Calculated properties

Crystal & Space group & Case & Theory & MLIP work of adhesion W$_{ad}$ with Cu(001) (MLIP-relaxed structure, no DFT relaxation) [J m-2] & Wetting ratio with Cu(001) from a machine-learned potential (structure relaxed with that potential, not with DFT) \\
\hline
Ti6IrGa & Pm-3 & partner: Cu(001) & a learned potential, on a structure that it relaxed and DFT didn't & 3.48 & 0.92 \\